First-principles data

Compound & Symmetry & Case & Method & Remark & Result \\
\hline
Si(100)-(2×1), with one F on each dimer atom & - & surface F atom (bonded to Si, and to Hf of the adsorbate; level with the adsorbate-free surface's top heavy atom; one of 2 alike) beside reacted HfCl4 (split into Cl3FHf (with F from the slab, on F) and Cl (on Si)), coverage 0.85 per nm² & r2SCAN+rVV10 & other products may be lower & bonded F–Si distance 1.63 Å; substrate–adsorbate bond distance d(F–Hf) 2.60 Å \\
pristine ($\bar{1}$11) facet of m-ZrO$_{2}$ & - & F atom (in F3Si; bonded to Si; one of 2 alike) of reacted SiF4 (split into F3Si (on O and Zr) and F (on Zr)), coverage 0.75 per nm² & r2SCAN+rVV10 & other products may be lower & bonded F–Si distance 1.56 Å; vertical offset Δz from the highest non-H atom of the pre-adsorption surface 2.5 Å \\
dried amorphous SiO$_{2}$ surface with strained, exposed Si and a free OH density of 1.4 nm⁻² & - & F atom (bonded to Si of the surface; 0.6 Å below the adsorbate-free surface's top heavy atom) of reacted F2 (split into 2 × F (on Si)), coverage 0.69 per nm² & r2SCAN+rVV10 & one small patch, and a learned potential made the glass; the surface is metastable, as it has a lower form; other products may be lower & d(F–Si_surf) 1.57 Å \\
4H-SiC & P63mc & F on C's site next to a vacancy of C, 4H polytype, charge -1, C1 symmetry & HSE06 at r2SCAN's lattice & - & bond length r(F–Si) in the defect centre 1.613 Å \\
bare NiSi(010), in the setting Pnma, whose b is the shortest axis & - & F atom (bonded to Si of the surface; one of 3 alike) of reacted SF6 (split into F3S (on Ni) and 3 × F (on Si)), coverage 0.89 per nm² & r2SCAN+rVV10 & the thin slab distorts; the surface is metastable, as it has a lower form; other products may be lower & d(F–Si_surf) 1.61 Å; vertical offset Δz from the highest non-H atom of the pre-adsorption surface 1.6 Å \\
Si0.5Ge0.5(100)-(2×1), with one H on each dimer atom & - & F atom (in F2Si; bonded to Si; one of 2 alike) of reacted SiF2 (inserted into a surface Ge-Si bond), coverage 0.82 per nm² & r2SCAN+rVV10 & one random arrangement of the alloy; other products may be lower & bonded F–Si distance 1.60 Å; vertical offset Δz from the highest non-H atom of the pre-adsorption surface 2.4 Å \\
hydroxylated α-Al$_{2}$O$_{3}$(0001) surface with 15.3 bridging OH groups per nm² & - & F atom (bonded to Si; accepting an H bond from O; one of 2 alike) of intact adsorbed SiF2, coverage 0.73 per nm² & r2SCAN+rVV10 & - & bonded F–Si distance 1.65 Å; hydrogen-bond distance to the H of the donor O–H group 2.17 Å; vertical offset Δz from the highest non-H atom of the pre-adsorption surface 2.3 Å \\
hafnium(IV) silicate & I4$_{1}$/amd, No. 141 & F$_\text{O}$ center, charge +1, Cs symmetry & HSE06 at r2SCAN's lattice & - & bond length r(F–Si) in the defect centre 1.671 Å \\
Ir(111), with a quarter layer of O in fcc hollows (2×2) & - & F atom (bonded to Si; one of 2 alike) of intact adsorbed SiF2, coverage 0.98 per nm² & r2SCAN+rVV10 & a bond of the surface opens & bonded F–Si distance 1.58 Å; vertical offset Δz from the highest non-H atom of the pre-adsorption surface 2.0 Å \\
clean NiAl(110) surface & - & F atom (bonded to Si; one of 2 alike) of intact adsorbed SiF4, coverage 1.08 per nm² & r2SCAN+rVV10 & partly dissociated, with a bond stretched by over 18% & bonded F–Si distance 1.59 Å; vertical offset Δz from the highest non-H atom of the pre-adsorption surface 2.9 Å \\
clean CoSi$_{2}$(111) surface with Si–Co–Si trilayer termination & - & F atom (bonded to Si of the surface; one of 2 alike) of reacted MoF6 (split into F4Mo (on Co and Si) and 2 × F (on Si)), coverage 0.91 per nm² & r2SCAN+rVV10 & other products may be lower & d(F–Si_surf) 1.60 Å; vertical offset Δz from the highest non-H atom of the pre-adsorption surface 1.5 Å \\
(0001)-oriented β-Si$_{3}$N$_{4}$ with surface concentrations of 6.0 × 10¹⁴ NH$_{2}$/cm² and 6.0 × 10¹⁴ NH/cm² & - & F atom (bonded to Si of the surface; accepting an H bond from N) of reacted MoF6 (split into F5H2MoN (with NH2 from the slab, with no bond to the surface) and F (on Si)), coverage 0.67 per nm² & r2SCAN+rVV10 & other products may be lower & d(F–Si_surf) 1.60 Å; hydrogen-bond distance to the H of the donor N–H group 2.07 Å; vertical offset Δz from the highest non-H atom of the pre-adsorption surface -0.2 Å \\
clean AlN(10$\bar{1}$0) surface & - & F atom (bonded to Si; one of 2 alike) of intact adsorbed SiF4, coverage 1.08 per nm² & r2SCAN+rVV10 & at best metastable, as a reacted form is lower & bonded F–Si distance 1.54 Å; vertical offset Δz from the highest non-H atom of the pre-adsorption surface 2.9 Å \\